1. Zn2Au2Ba3As4 (P-3m1), -1.5% uniaxial strain along [1-100]: DFT (PBEsol) energy relative to the unstrained structure 1.499 meV atom⁻¹, axial stress under uniaxial loading (tensile positive) -1.371 GPa